Computed values

With HSE06, we obtain for BrCl₃CsH₂Rb (space group No. 5) a mean nearest-neighbor distance dNN(Cl) of 1.505 Å and a mean nearest-neighbor distance dNN(Br) of 1.896 Å.
With HSE06+D3, we obtain for ordered ZrBr₁.₅Cl₀.₅I₂ (space group No. 1) a mean nearest-neighbor distance dNN(Cl) of 2.323 Å.
Calculations on Br₂Cl₃Cs₂HfI (space group No. 42) with r2SCAN yield a mean nearest-neighbor distance dNN(Cl) of 2.434 Å.